Compound  Space group  Theory  Calculated band gap (including any spin-orbit correction) minus the self-trapped hole level depth [eV]
ferroelectric lithium tantalate  R3c  derived from HSE06, and from the study of self-trapping (r2SCAN, with the carrier's self-interaction removed), with any spin-orbit correction  3.09
trigonal LaHfSbO6  P312  derived from HSE06, and from the study of self-trapping (r2SCAN, with the carrier's self-interaction removed), with any spin-orbit correction  3.10
ilmenite magnesium metastannate  -  derived from HSE06, and from the study of self-trapping (r2SCAN, with the carrier's self-interaction removed), with any spin-orbit correction  2.78
tetragonal Hf3GeO8  I-42m  derived from HSE06, and from the study of self-trapping (r2SCAN+rVV10, with the carrier's self-interaction removed), with any spin-orbit correction  4.83
monoclinic CaLaAl3O7  P2_1  derived from HSE06, and from the study of self-trapping (r2SCAN, with the carrier's self-interaction removed), with any spin-orbit correction  3.41
CaSnO3  Pnma  derived from HSE06, and from the study of self-trapping (r2SCAN, with the carrier's self-interaction removed), with any spin-orbit correction  2.51
hexagonal La2Si3O9  P6_3/m  derived from HSE06, and from the study of self-trapping (r2SCAN, with the carrier's self-interaction removed), with any spin-orbit correction  4.04
L-antimony(III) oxyfluoride  -  derived from HSE06+D3, and from the study of self-trapping (r2SCAN+rVV10, with the carrier's self-interaction removed), with any spin-orbit correction  2.92
NaSi2N3  Cmc21  derived from HSE06, and from the study of self-trapping (r2SCAN+rVV10, with the carrier's self-interaction removed), with any spin-orbit correction  4.83
ferroelectric lithium niobate  -  derived from HSE06, and from the study of self-trapping (r2SCAN, with the carrier's self-interaction removed), with any spin-orbit correction  2.89
monoclinic AgCO2 (silver oxalate)  P2_1/c  derived from HSE06, and from the study of self-trapping (r2SCAN, with the carrier's self-interaction removed), with any spin-orbit correction  3.15
RbLiZn2O3  P42/mnm  derived from HSE06, and from the study of self-trapping (r2SCAN+rVV10, with the carrier's self-interaction removed), with any spin-orbit correction  2.55